C/O co-substituted wurtzite-type AlN with anion fractions x_C = 4.17% and x_O = 4.17%, stress-free, Al48C2N44O2 cell, single domain / DFT (r2SCAN) (remark: not checked against measurements) / piezoelectric constant e33 1.54 C/m² / piezoelectric constant e31 -0.58 C/m² / piezoelectric constant e15 -0.29 C/m² / piezoelectric constant e31,f of a clamped film -1.02 C/m²
wurtzite AlN alloyed with La at 16.7% of the cation sites, (0001) film at -3% biaxial strain, one quasi-random Al40La8N48 cell, single domain / DFT (r2SCAN) (remark: not checked against measurements) / piezoelectric constant e33 0.69 C/m² / piezoelectric constant e31 -0.74 C/m² / piezoelectric constant e15 -0.75 C/m² / piezoelectric constant e31,f of a clamped film -0.96 C/m²